Computed values

With r2SCAN+rVV10, we obtain for a free-standing HfO₂ slab (parent phase: antipolar orthorhombic Pbca, orientation: (210), cation layers: 8) (10.0 x 5.2 x 5.0 Å reference cell for hkl, uncovered surfaces) (remark: this method missed its lab check) a change from the bulk in the spacing between cation layers 1 and 2 (counted from the surface, mean of both faces) of -17.9 %, a change from the bulk in the spacing between cation layers 2 and 3 (counted from the surface, mean of both faces) of 8.3 %, a change from the bulk in the spacing between cation layers 3 and 4 (counted from the surface, mean of both faces) of -5.3 % and a change from the bulk in the spacing between cation layers 4 and 5 (counted from the surface, mean of both faces) of 2.9 %.